Simulation summary

Task: estimate the HSE06 result for B20 RhSn (r2SCAN-optimized geometry).
Answer: Fermi velocity averaged over the Fermi surface 3.96 ×10⁵ m/s

Q: What does r²SCAN+rVV10 give for the removal of one surface atom as Mo(g) on initially clean Mo(100) after adsorption of 7.6 N atoms per nm² (0.79 nm² surface cell) (remark: not checked against measurements; an upper bound; r2SCAN+rVV10's magnetism here may be an artefact)?
A: The removal energy at the easiest site found, with any ligands taken from the surface is 6.27 eV.

Task: estimate the r²SCAN molecular dynamics result for the recoil ejection of F from the surface of H-capped Si(111) (one H per first-layer Si) functionalized with 5.2 F per nm² by displacement of H (single recoil event of 6.702 eV, outermost F knocked outward at 0° to the surface normal, 1 F-Si bond to the substrate, 1.15 nm² supercell at 0 K).
Answer: potential energy change at 6.86 fs 1.70 eV, potential energy change at 15.21 fs 3.43 eV, potential energy change at 24.21 fs 4.51 eV, potential energy change at 37.71 fs 5.33 eV, potential energy change at 54.21 fs 5.73 eV and potential energy change at 72.21 fs 5.83 eV

Q: What does rev-vdW-DF2 give for the band of the scissor of CH2 bonded to C and S (one mode per cell) at the reacting site after the step EtSH → SEt* + H* (EtSH dissociates at a bond to H) on bare Cu(111) (0.9 nm² cell) (remark: such values missed their lab check in r2SCAN+rVV10; the product may have lower forms)?
A: The harmonic frequency is 1398 1/cm.

Task: estimate the r²SCAN result for O at the coincidence interface of Rh(111) with O-terminated α-quartz SiO2(0001) (substituting for Rh on the interface plane, one solute atom per 0.81 nm², matched at 13:4 surface cells, rotated by 13.9°, SiO2 strained by -1.5% and -1.5%) (remark: not checked against measurements; an idealized interface, with no sites tried inside the SiO2; the solute relaxes over 1 Å off that site).
Answer: segregation energy from interstitial solution in bulk rhodium (negative when the solute is bound) -1.89 eV

Q: What does r²SCAN give for an In atom (bonded to 6 O; 3.52 Å from the defect) at an O vacancy holding two H (charge +2; as one H on metal and a hydroxyl; the missing O was bonded to 2 In and 1 Ga; nearest metals Ga at 1.9 Å, In at 2.0 Å, In at 2.3 Å, Ga at 3.3 Å and Zn at 3.6 Å) in a-InGaZnO4 (cooling rate 3 K/ps) (remark: not checked against measurements; a learned potential made the glass; without the cell's charged background, about 0.2 eV higher per unit of positive charge; with the core hole its sign may differ)?
A: The initial-state indium 1s core-electron binding energy minus its mean value in the film without defects is -0.34 eV and the initial-state ΔBE(In 1s) vs. the same atom without the defect is 0.10 eV.

Task: estimate the RPBE//rev-vdW-DF2 result for adsorbed CH3Br on ε-TaN(10-11) (N termination) (remark: the same calculation in rev-vdW-DF2 missed its lab check).
Answer: Ead (negative = bound) -0.58 eV and formation energy E_f with respect to gaseous CH4, HBr and H2 0.26 eV

Q: What does transition-state theory on optB88-vdW//r²SCAN+rVV10 give for the reaction O-H* + Mo(PhEt)2 → O-Mo(PhEt)(PhEt·H)* (Mo(PhEt)2 = bis(ethylbenzene)molybdenum) on methylated a-SiO2 slab modeling SiOCH, bearing 2.8 Si-CH3 groups and 1.4 OH groups per nm² (1.45 nm² surface unit cell, gas-phase pressure of 10 Pa) (remark: r2SCAN+rVV10 missed its lab check on sticking probabilities; a lower path may exist; one patch of a glass that a learned potential made; the saddle may be that of another motion; the slab may have a lower form)?
A: The Arrhenius activation energy Ea with the adsorbed state as initial state, T = 250 °C is 1.32 eV, the log10[k(250 °C)/s⁻¹] for the adsorbed precursor state reacting is 0.2, the log kb (base 10, backward reaction, s⁻¹) at 250 °C is 3.4 and the log10(forward TOF / s⁻¹) at 250 °C, without the back reaction is -4.6.

Task: estimate the r²SCAN + SOC result for rock-salt yttrium arsenide [Fm-3m, No. 225] (r2SCAN-optimized geometry).
Answer: areal ballistic conductance for transport normal to the (001) plane 0.0715 ×10¹⁵ S/m², areal ballistic conductance for transport normal to the (110) plane 0.0716 ×10¹⁵ S/m² and areal ballistic conductance for transport normal to the (111) plane 0.0729 ×10¹⁵ S/m²

Task: estimate the r²SCAN+rVV10//rev-vdW-DF2 result for the reaction Al(acac)(CH3)2* → Al(acac)(CH3)* + CH3* on Al/Ir-terminated IrAl(110) (acac: acetylacetonate) (remark: this method puts whole depositions too far uphill; a bond is so stretched that an adsorbate may be little more than its pieces).
Answer: reaction energy E_rxn, non-interacting separate adsorbates -0.51 eV

Task: estimate the PBE0-D3(BJ)//ωB97X-D3(BJ) result for the gas-phase dissociative ionization e⁻ + Ru(EtCp)Me(CO) → RuMe(CO)⁺ + EtCp + 2 e⁻ (remark: not checked against measurements).
Answer: 0 K thermochemical threshold energy 11.15 eV

Task: estimate the r²SCAN result for B6 Ni12 Y1 [R-3m, No. 166] (r2SCAN-optimized geometry).
Answer: Fermi velocity averaged over the Fermi surface 3.13 ×10⁵ m/s

Task: estimate the ωB97M-V/SMD//B3LYP-D4 result for the aqueous cleavage of the Si-Si bond of SiH-Si across the dimer of a nine-atom cage cut from Si(100) and capped with H (a cluster model of silicon) by water (in neat water with 3 additional explicit waters, direct route without adduct formation) (remark: this method missed its lab check; the change with temperature is unreliable).
Answer: Gibbs free energy barrier at 80 °C (largest rise from the reactants or any preceding minimum) 105.0 kJ/mol, log10 of the pseudo-first-order Eyring rate constant per bond in s⁻¹ at 80 °C in pure water -2.7, Gibbs free energy barrier at 160 °C (largest rise from the reactants or any preceding minimum) 117.0 kJ/mol and log10 of the pseudo-first-order Eyring rate constant per bond in s⁻¹ at 160 °C in pure water -1.2

Q: What does GGA-PBEsol give for anatase TiO2 with 2 Ba for Ti and 2 O vacancies in 8 formula units (lowest arrangement found, stress-free, space group P-1, the ideal anatase cell's axes a ≤ b) (remark: not checked against measurements; the anatase cell is probably only metastable)?
A: The average a-axis dynamical effective charge of titanium is 4.95 e, the mean Ti BEC along b is 4.38 e, the mean Z*cc(Ti) is 5.06 e, the average a-axis dynamical effective charge of barium is 3.16 e, the mean Ba BEC along b is 2.47 e and the mean Z*cc(Ba) is 3.06 e.

Q: What does HSE06-D3(BJ)//r²SCAN+rVV10 give for (cyclopentadienyl)trimethoxohafnium adsorbed on a full inhibitor layer of acetic acid (bound by AcOH + NH2* → C2H3O2* + NH3; 4.3 per nm²), less one molecule per cell, on a-Si3N4 with 4.3 NH2/nm² and 4.3 NH/nm² (1.16 nm² supercell) (remark: not checked against measurements; one patch of a glass that a learned potential made; the slab has a lower form)?
A: The non-dissociative adsorption energy (negative if bound) is -1.01 eV.

Q: What does rev-vdW-DF2 give for the surface reaction CF3_ads → CF2_ads + F_ads on single-crystal W(110) (remark: not checked against measurements)?
A: The reaction energy E_rxn, non-interacting separate adsorbates is -0.94 eV.